Calculated properties

| Formula | Case | Theory | Remark | ¹⁷O NMR quadrupolar coupling parameter C_Q [MHz] |
|---|---|---|---|---|
| non-crystalline Ga-Zn oxide of metal composition Ga:Zn = 1:1 | O atom (bonded to 1 Ga and 3 Zn; 3.98 Å from the defect) at interstitial H (charge -1; as a hydroxyl; nearest metals Zn at 2.5 Å, Zn at 2.6 Å, Zn at 3.0 Å, Ga at 3.0 Å and Zn at 3.2 Å) | LAK on r2SCAN geometries | such values missed their lab check; a learned potential made the glass; metals trap two of the electrons | 2.21 |